According to MACE-MPA-0 (machine-learned potential), MnPtNi6 (P4/mmm, #123) has a V/N of 11.8 Å³ per atom.

At the PBE level, ZrHf2TiO8 (C222, #21) shows a V/N of 13.6 Å³ per atom.

At the PET-MAD-S 1.6 (machine-learned potential) level, YScTa2Ga4As4 (C222, #21) shows a V/N of 17.7 Å³ per atom.

According to PBE, InSn3 (Fm-3m, #225) (remark: doubtful: the k-mesh, or the interpolation on it, may be too coarse) has a V/N of 27.8 Å³ per atom.